Formula & Case & Theory & Isotropic hyperfine parameter A_iso of ¹⁴N [MHz] & ¹⁴N anisotropic hyperfine constant b (A∥ = a + 2b) [MHz] & ¹⁴N quadrupole coupling constant e²qQ/h [MHz] & Voronoi spin population of the atom [electrons] \\
\hline
AlN & Zn_Al-H_i associate, charge +1, spin 1/2, about Cs symmetry, nucleus: N with 3 Al at 1.90 to 1.94 Å and 1 Zn at 2.04 Å, with the most spin & PBEsol on HSE06 geometries & 6.70 & 14.0 & 3.12 & 0.296 \\